First-principles data

Compound, System, Functional, Remark, Result
rock-salt magnesia, "point defect Tc(Mg), charge +2, spin 3/2, about Oh symmetry, nucleus: Tc with 6 O at 2.02 Å, part of the defect and with the most spin", PBEsol on HSE06 geometries, not checked against measurements, "⁹⁹Tc nuclear quadrupole coupling constant (NQCC), eQV_zz/h 0.00 MHz"
rutile stannic oxide, "point defect Tc(Sn), charge +1, spin 1, about C2h symmetry, nucleus: Tc with 6 O at 1.94 to 1.99 Å, part of the defect and with the most spin", HSE, not checked against measurements, "⁹⁹Tc nuclear quadrupole coupling constant (NQCC), eQV_zz/h 50.7 MHz; η 0.63"